First-principles data

Boltzmann equation in PET-MAD, on a structure that the potential relaxed and DFT didn't, with Sn's mass set to 178.5 gives HfO4Sn (space group #65) (temperature: 300, grain: 20, mass of: Sn, mass: 178.5) an average lattice thermal conductivity at 300 K for a grain size of 20 nm (BTE, machine-learning potential, atomic mass of one element changed) of 9.78 W/mK.